Compound  Symmetry  System  Method  Remark  Result
zinc-blende GaP  F-43m, no. 216  substitutional Hf on the Ga site (HfGa)  r2SCAN with HSE06 band edges + a polaron self-interaction correction  a charge may not be stable; such peaks were too low in GaN; this method missed its lab check on levels  peak emission energy E_em for hole capture at charge 0 (if radiative) 1.38 eV
InGaZnO4 quenched into the amorphous state at 270 K ps⁻¹  -  O atom (of a hydroxyl; neighbours Ga at 1.86 Å (which has 4 O), In at 2.20 Å (5 O); H at 0.967 Å; 0.97 Å from the defect) at interstitial H (charge -1; as a hydroxyl; nearest metals Ga at 2.5 Å, In at 2.7 Å, Zn at 3.0 Å, In at 3.4 Å and In at 3.5 Å)  r²SCAN  such values missed their lab check; a learned potential made the glass; it may ionize in a larger cell; metals trap two of the electrons, and in HSE06 such forms are almost never as stable as charge +1; the sign means little, as η is near 1  ¹⁷O C_Q 7.03 MHz; η_Q 0.97
the gas-phase dissociative electron attachment e⁻ + SO2H2 → S(O)H2⁻ (as loosely held pieces) + O  -  -  r2SCAN-D4//ωB97X-D3(BJ)  not checked against measurements  E_th (thermochemical, 0 K) 3.61 eV
(101) face of α-cristobalite (SiO2) bearing 4.9 single silanol groups per square nanometre  -  ordered monolayer of the silanetriol C2H8O3Si (O-H* + R-Si(OH)3 → O-Si(OH)2R* + H2O, R = ethyl)  BEEF-vdW on rev-vdW-DF2 geometries  not checked against measurements; the silanes aren't cross-linked; a small difference, which magnifies errors  reaction energy per additional molecule as coverage goes from 2.45 to 4.90 nm⁻² (negative if favourable) -0.4 eV
amorphous mixed oxide of indium, gallium and zinc in the atomic proportions 1:3:6  -  Zn atom (neighbours O at 1.94, 1.97, 1.97 and 2.15 Å; nearest metal Ga at 2.73 Å; 2.83 Å from the defect) at an O vacancy (charge +1; the missing O was bonded to 1 In, 1 Ga and 2 Zn; nearest metals Zn at 1.8 Å, Zn at 1.9 Å, Ga at 2.3 Å, In at 2.5 Å and Zn at 2.8 Å)  LAK on r2SCAN geometries  not checked against measurements; a learned potential made the glass; the isotropic part lacks core polarization; this form is never the stable one in HSE06  A_iso(⁶⁷Zn) -8.2 MHz; smallest-magnitude principal value of the ⁶⁷Zn hyperfine tensor -5.5 MHz; ⁶⁷Zn hyperfine principal value (intermediate in magnitude) -9.1 MHz; zinc-67 principal hyperfine parameter A of largest magnitude -10.0 MHz
free-standing ZrO2 slab (parent phase: tetragonal P42/nmc, orientation: (101), cation layers: 2)  -  indexing cell: 3.6 × 3.6 × 5.2 Å, surface substitution: O → 2 F, count on each face: 4 per 45 Å² cell  HSE06 on r2SCAN+rVV10 geometries  not checked against measurements  ΔE_bulk of the parent phase relative to the m-phase (P21/c) 95.3 meV per cation
SiH2Cl adsorbed on Rh(211)  -  -  RPBE//rev-vdW-DF2  the same calculation in rev-vdW-DF2 missed its lab check; a bond is so stretched that an adsorbate may be little more than its pieces; some starts fell apart, so it may be short-lived  formation energy (gas-phase references: SiH4, HCl, H2) -2.26 eV
wurtzite-structure AlN alloyed with Y at 16.7% cation-site occupancy, Y atoms filling entire columns along c  -  supercell of Al40Y8N48, σ_ij = 0 for all components  r2SCAN+rVV10  -  density 3.740 g/cm^3; effective polar phonon wavenumber perpendicular to c 597 cm^-1; ω_eff,∥ of the polar phonons (∥ c) 520 cm^-1
bare TiN(100)  -  reaction [C2H5O]* + Mo(PhEt)2 → [C2H5O]Mo(PhEt)* + PhEt (Mo(PhEt)2 = bis(ethylbenzene)molybdenum) at a full inhibitor layer of ethanol (bound by EtOH → C2H5O* + ½ H2; 6.7 per nm²), 1.78 nm² cell, gas at 10 Pa  transition-state theory on rev-vdW-DF2//r2SCAN+rVV10  not checked against measurements; a by-product's leaving isn't counted; a spectator ligand has slipped on or left its metal; from a constrained structure, not a true saddle; its electronic state is in doubt; other bonds change too; with estimated vibrations  log10 of net reaction events per site per second at 150 °C, disregarding competing reactions -38.0; log10 of net reaction events per site per second at 250 °C, disregarding competing reactions -31.1; log10 of net reaction events per site per second at 350 °C, disregarding competing reactions -26.3
bare (0001) face of ruthenium  -  reaction [C4H7O]* + Hf(NEtMe)4 → NEtMe* + [C4H7O]Hf(NEtMe)3* (Hf(NEtMe)4 = tetrakis(ethylmethylamido)hafnium) at a full inhibitor layer of butanal (bound by butanal → C4H7O* + ½ H2; 3.8 per nm²), 1.57 nm² supercell, gas pressure 10 Pa  transition-state theory on optB88-vdW//r2SCAN+rVV10  not checked against measurements; from a constrained structure, not a true saddle; with estimated vibrations  log10 of the first-order rate constant for reaction of the adsorbed species, in s⁻¹, at 250 °C -7.6
polar o-HfO2 with 3.12% of the cations replaced by Mg and 1.56% of the O sites left vacant as compensation  -  Hf31MgO63 SQS (one configuration), (111) film, in-plane strain +2% biaxial, single domain, long axis labelled 1, polarization axis labelled 3 with its sense taken from the fluorite parent  LDA  not checked against measurements  effective piezoelectric coefficient d33,f of a clamped film along the film normal 0.95 pm/V
extra O atom at an interstitial site near the amorphous Al2O3/amorphous InGa3Zn2O8 interface  -  z = 1.6 Å into a-InGa3Zn2O8 (z = 0 at interface 2), nearest bonded atoms 1 O at q = +2, 2 Ga and 1 Zn at q = -2  r²SCAN  one site in one model; includes a wider rearrangement of the stack; the same calculation in HSE06 missed its lab check  effective correlation energy U for defect charge q = 0 0.53 eV; effective correlation energy U for defect charge q = -1 -0.64 eV
gaseous InEt2  -  name: diethylindium  ωB97M-V without VV10//ωB97X-D3(BJ)  -  permanent electric dipole moment 0.31 D
polar o-HfO2 with 6.25% of the cations replaced by Y and 1.56% of the O sites left vacant as compensation  -  (111) layer biaxially strained by -2%, one Hf30Y2O63 quasirandom cell, no configurational averaging  HSE06 on r2SCAN+rVV10 geometries  not checked against measurements  theoretical band gap (counting any defect levels) 4.9 eV
parallel bilayer of SnS2 with its upper layer shifted 5/12 of the cell's long diagonal from AbC CaB stacking  -  sites lettered from the bottom, anions in capitals, AbC AbC is at 1/3  r2SCAN+rVV10  not checked against measurements  interlayer sliding energy measured from the AbC AbC registry 9.89 meV per unit cell; distance from the top atomic plane of the lower layer to the bottom atomic plane of the upper layer 3.138 Å
AlH(CH3)Cl(a) → AlH(CH3)(a) + Cl(a) on CoAl(110)-Al/Co  -  -  rev-vdW-DF2  this method puts whole depositions too far uphill  reaction energy at infinite separation of the adsorbed species -0.33 eV
initial complex formed between MoCl5 and SiH2 in the gas phase en route to the insertion product Mo(SiH2Cl)Cl4  -  S = 1/2  ωB97X-D3(BJ)  -  Mo-Cl bond length (bond that breaks during the reaction) 2.55 Å; Mayer bond order of the reaction's scissile Mo–Cl bond 0.53; r(Mo–Si) for the bond made in the reaction 3.10 Å; Mayer bond order of the new Mo–Si bond made by the reaction 0.31; r(Si–Cl) for the bond made in the reaction 2.19 Å; Mayer bond order of the new Si–Cl bond made by the reaction 0.80
gas-phase dissociative ionization e⁻ + PH2(tBu) → PH(tBu)⁺ (rearranged) + H + 2 e⁻  -  -  B2GP-PLYP-D3(BJ)//ωB97X-D3(BJ)  not checked against measurements  E_th (thermochemical, 0 K) 10.01 eV
gaseous Sn(OEt)⁻  -  triplet, anion of: ethoxotin  ωB97X-D3(BJ)  -  interatomic distance d(Sn-O) 2.083 Å
the gas-phase protolysis Cu(acac)2 + N2H4 → Cu(NH2NH)(acac) + Hacac  -  Hacac: acetylacetone (enol), acac: acetylacetonate  transition-state theory with Eckart tunneling on ωB97M-V//ωB97X-D3(BJ)  this method missed its lab check on rates  log10(k_∞/cm³ molecule⁻¹ s⁻¹) at 100 °C -21.9; log10(k_∞/cm³ molecule⁻¹ s⁻¹) at 200 °C -20.2; log10(k_∞/cm³ molecule⁻¹ s⁻¹) at 300 °C -19.1; log10(k_∞/cm³ molecule⁻¹ s⁻¹) at 400 °C -18.3
Al(110) surface carrying 6.7 adsorbed fluorine atoms per nm², with no termination before adsorption  -  0.90 nm² supercell  r2SCAN+rVV10  a rebuilt layer, which a real surface needn't reach  N_broken (back bonds, per cell) 6
amorphous mixed oxide of indium, gallium and zinc in the atomic proportions 1:1:2  -  O atom (bonded to 1 In and 3 Zn; 2.71 Å from the defect) at interstitial H (charge -1; as a hydroxyl; nearest metals Zn at 2.5 Å, Zn at 2.5 Å, Zn at 2.6 Å, Ga at 2.7 Å and In at 2.8 Å)  r²SCAN  not checked against measurements; a learned potential made the glass; metals trap two of the electrons, and in HSE06 such forms are almost never as stable as charge +1; includes a lasting rearrangement of the glass; without the cell's charged background, about 0.2 eV higher per unit of positive charge; with the core hole its sign may differ  initial-state O 1s core-level binding energy shift relative to the O average in the defect-free film -0.64 eV; initial-state chemical shift of the O 1s XPS binding energy from the same atom's defect-free value -0.27 eV
AlH(acac) adsorbed on Al/Sc-terminated Al3Sc(111)  -  acac: acetylacetonate  rev-vdW-DF2  this method missed its lab check  formation energy relative to Al(s), CH4(g), H2O(g) and H2(g) 2.63 eV
a-GaZnO (Ga:Zn = 1:1)  -  Ga atom (bonded to 5 O; 3.79 Å from the defect) at an O vacancy holding one H (charge -1; as H on metal; the missing O was bonded to 2 Ga and 2 Zn; nearest metals Ga at 1.3 Å, Zn at 1.8 Å, Zn at 2.1 Å, Zn at 3.2 Å and Zn at 3.4 Å)  LAK on r2SCAN geometries  such values missed their lab check; a learned potential made the glass; metals trap two of the electrons, and in HSE06 such forms are almost never as stable as charge +1  nuclear quadrupole coupling constant C_Q of ⁷¹Ga 21.2 MHz
bare (111) face of copper  -  reaction Si2Cl6 → Si2Cl5* + Cl* at a full inhibitor layer of butanethiol (bound by BuSH → C4H9S* + ½ H2; 6.1 per nm²), surface cell area 1.48 nm²  rev-vdW-DF2//r2SCAN+rVV10  not checked against measurements; a surface atom is drawn up, over an unknown barrier; from a constrained structure, not a true saddle; its electronic state is in doubt  transition-state energy relative to the separated reactants 4.75 eV; E_a from the adsorbed state 5.10 eV; transition-state destabilization by the inhibitor (positive if raised), inhibited minus uninhibited surface at their respective best sites 4.49 eV
O vacancy near an interface of the HfO2/SiO2/Si(001) stack  -  0.5 Å into the amorphous SiO2 from interface 2, the first interface of SiO2 with HfO2, at a site bonded to 2 Hf + 1 Si  HISS  one site in one model; a metastable level in HSE06; a nearby site is lower; a lower state of another sort isn't counted; the same calculation in HSE06 missed its lab check  ε(+1/0) − E_VBM, Si 0.39 eV
F⁻ formation from gas-phase WO2F⁻ by neutral loss of WO2  -  -  ωB97M-V//ωB97X-D3(BJ)  not checked against measurements; spin-contaminated  ΔE of dissociation at 0 K 5.51 eV
wurtzite AlN with Mg on 16.7% of the cation sites and Zr on 16.7% of the cation sites  -  (0001) film at +3% biaxial strain, one quasi-random Al32Mg8Zr8N48 cell, single domain  LDA  not checked against measurements  piezoelectric constant e33 3.82 C m⁻²; piezoelectric constant e31 -0.73 C m⁻²; piezoelectric constant e15 -0.14 C m⁻²; effective piezoelectric stress coefficient e31,f of a clamped film -4.27 C m⁻²
interstitial H near the interface of amorphous Al2O3 on amorphous In3GaZn2O8  -  0.5 Å into the amorphous In3GaZn2O8 from interface 1, bonded to 1 O at charge +1, bonded to 1 In + 1 Zn at charge -1  HISS  one site in one model; a metastable level in HSE06; the same calculation in HSE06 missed its lab check  trap energy E_T − E_V for the 0/-1 transition, with respect to the a-In3GaZn2O8 valence band 1.92 eV
CH3CH2CH2CH3 adsorbed on Ru/Si-terminated CsCl-type RuSi(110)  -  -  rev-vdW-DF2  -  d(C–C) in the adsorbate 1.52 Å
SiH2CH3 adspecies on the Si termination of C54 TiSi2(111)  -  -  rev-vdW-DF2  this method missed its lab check  formation energy (gas-phase references: CH4, SiH4, H2) -0.29 eV
hfac adsorbed on Ir(211)  -  hfac: hexafluoroacetylacetonate  rev-vdW-DF2  this method missed its lab check  formation energy referenced to gas-phase H2O, CH4, HF and H2 7.69 eV